{"formula": "Sc2GaN3", "sg": "Immm, No. 71", "case": "(010)-oriented surface, film 8.9 angstroms in thickness", "xc": "DFT-PBEsol", "ionization potential [eV]": 4.08}
{"formula": "corundum-type In2O3", "case": "(0001)-oriented surface, film 9.7 angstroms in thickness", "xc": "DFT-HSE06", "ionization potential [eV]": 7.50, "measured": "In2O3 (Ia-3): ionisation energy = 8.15 eV"}
{"formula": "ordered Hf0.5Zr0.5O2", "sg": "P2_1/m, No. 11", "case": "(010)-oriented surface, film 5.4 angstroms in thickness", "xc": "DFT-PBE", "ionization potential [eV]": 6.55}
{"formula": "ordered Cd0.5Zn0.5Te", "sg": "I-42d, No. 122", "case": "(110)-oriented surface, film 6.7 angstroms in thickness", "xc": "DFT-PBEsol", "ionization potential [eV]": 5.25}
{"formula": "HgZn5Te6", "sg": "Cm", "case": "(010) surface, 19.5 Å film", "xc": "PBEsol+D3", "ionization potential [eV]": 5.12}
{"formula": "Li2AgSb", "sg": "Cmcm, No. 63", "case": "(100)-oriented surface, film 12.1 angstroms in thickness", "xc": "SCAN", "ionization potential [eV]": 3.40}
{"formula": "InAl2AsSb2", "sg": "Cm", "case": "(010) surface, 8.7 Å film", "xc": "DFT-r2SCAN", "ionization potential [eV]": 5.12}
{"formula": "r-BN", "case": "atomically thin sheet, 3-layer", "xc": "rev-vdW-DF2", "remark": "doubtful", "ionization potential [eV]": 6.05}
{"formula": "rhombohedral Bi2Se3", "sg": "R-3m, No. 166", "case": "atomically thin sheet, 2-layer", "xc": "HSE06@PBE", "ionization potential [eV]": 5.92}
{"formula": "wurtzite InN", "sg": "P63mc", "case": "(10-10) surface, 9.2 Å film", "xc": "DFT-r2SCAN", "ionization potential [eV]": 5.22}
{"formula": "1T-SnSe2", "sg": "P-3m1", "case": "sheet, 1 layer", "xc": "r2SCAN+rVV10", "ionization potential [eV]": 6.31}
{"formula": "Zn3SSe2", "sg": "Cmc2_1, No. 36", "case": "(100)-oriented surface, film 11.7 angstroms in thickness", "xc": "DFT-PBEsol", "ionization potential [eV]": 5.88}